HfSiO₄ (Pc, monoclinic) by DFT (PBE) -> mean distance d_avg of the 5 nearest atoms from the Si site 1.772 Å